{"compound": "ScZr4Cd", "space_group": "Cmmm", "method": "HSEsol", "remark": "doubtful: it relaxed to a cell whose proportions differ from the given one's by over 8%", "density of states within about 0.2 eV of the Fermi energy [states/eV per atom]": 0.560}
{"compound": "NaLiLaYTe4", "space_group": "P2/m", "method": "r2SCAN meta-GGA", "mean interatomic distance between lithium and its 6 nearest neighbouring atoms [Å]": 3.117, "mean interatomic distance between sodium and its 6 nearest neighbouring atoms [Å]": 3.242}
{"compound": "Li2CdSnBr6", "space_group": "R3", "system": "+0.75% biaxial strain in the (10-10) plane", "method": "rev-vdW-DF2", "volume [Å³ per atom]": 28.0}
{"compound": "KRb3Ag2Sb2", "space_group": "Pm", "method": "GGA-PBEsol", "Voigt–Reuss–Hill shear modulus [GPa]": 8.22, "isotropic Young's modulus in the Voigt–Reuss–Hill (VRH) scheme [GPa]": 21.37, "highest Gamma-point phonon wavenumber of the calculated cell [cm-1]": 194.2, "Rb2AgSb–K2AgSb mixing energy (Cmcm endmembers as reference) [meV/atom]": 2.272, "Poisson's ratio from the Hill-averaged bulk and shear moduli": 0.300, "polycrystalline longitudinal sound velocity [km/s]": 2.560}
{"compound": "AuGaS2", "space_group": "R-3m", "method": "PET-OMAD-S (machine-learned potential)", "volume [Å³ per atom]": 19.7}
{"compound": "Li2SnF6", "space_group": "P-31m", "method": "HSE06+BSE", "lowest direct exciton binding energy [eV]": 2.418, "energy of the first bright exciton [eV]": 5.771, "index of refraction n at a wavelength of 589 nm accounting for electron-hole attraction": 1.533}
{"compound": "TaCoIr2", "space_group": "I-4m2", "method": "GGA-PBEsol", "volume [Å³ per atom]": 13.8}
{"compound": "Mg2AgGaTe4", "space_group": "I-42m", "system": "+3% uniaxial strain along [001]", "method": "HSE06 hybrid DFT", "volume [Å³ per atom]": 32.6}
{"compound": "YNiB2", "space_group": "Amm2", "system": "at 6 GPa", "method": "HISS", "remark": "without LO-TO splitting", "maximum zone-center phonon frequency (no LO-TO splitting) [cm-1]": 1094}
{"compound": "V2Si", "space_group": "I4/mcm", "method": "HSE03", "density of states within about 0.2 eV of the Fermi energy [states/eV per atom]": 0.722, "Voigt–Reuss–Hill shear modulus [GPa]": 98.00, "isotropic Young's modulus in the Voigt–Reuss–Hill (VRH) scheme [GPa]": 253.8, "second-order elastic constant C11 [GPa]": 313.8, "second-order elastic constant C12 [GPa]": 203.5, "second-order elastic constant C13 [GPa]": 116.4}
{"compound": "Zn2SSe", "space_group": "I-42d", "system": "+1% biaxial strain in the (110) plane", "method": "BLYP", "calculated E_gap [eV]": 1.37}
{"compound": "AlMo7", "space_group": "P4/mmm", "method": "r²SCAN+D3(BJ)+SOC", "density of states within about 0.2 eV of the Fermi energy [states/eV per atom]": 0.709}
{"compound": "BaCaCuIn", "space_group": "R3m", "method": "PET-OMat-S (machine-learned potential)", "second-order elastic constant C44 [GPa]": 8.46, "Poisson's ratio from the Hill-averaged bulk and shear moduli": 0.319, "polycrystalline longitudinal sound velocity [km/s]": 2.623, "isotropic aggregate VS [km/s]": 1.353, "Debye temperature from elastic constants [K]": 137.4}
{"compound": "LuC3O6H3", "space_group": "R3m", "method": "TM", "volume [Å³ per atom]": 9.1}
{"compound": "MgZnPbSnS4", "space_group": "P2/m", "method": "MACE-MPA-0 (machine-learned potential)", "ΔEf [eV per atom]": -0.66}
{"compound": "ordered Cd0.25Hg0.25Zn0.5Se", "space_group": "P-42m", "method": "Stillinger-Weber (force field)", "remark": "without LO-TO splitting", "maximum zone-center phonon frequency (no LO-TO splitting) [cm-1]": 312}